Calculated properties

We ran r²SCAN on MgHgS2 [#141] and found that its ΔEf is -0.83 eV per atom.

When MgPb4Te2S2Se [#12] is calculated with LDA, the ΔEf is -0.58 eV per atom.

We ran GGA-PBEsol on YCuHfS4 [#74] and found that its ΔEf is -1.50 eV per atom.

When LaCu2Ga2 [#139] is calculated with PET-OMat-S (machine-learned potential), the ΔEf is -0.44 eV per atom.